Simulation summary

Compound & Space group & Theory & Volume [Å³/atom] \\
\hline
Ga2GeTe4 & Pnma & r2SCAN+rVV10 & 29.5 \\
Lu2B4O9 & Pc & DFT-r2SCAN & 10.2 \\